## ordered Ta₀.₂₅Nb₀.₇₅C (Cmmm)
DFT (PBEsol) results
shear modulus G: 221 GPa
elastic modulus: 542 GPa

## KNbO₂ (P6₃/mmc)
r2SCAN meta-GGA results
shear modulus G: 97 GPa
elastic modulus: 241 GPa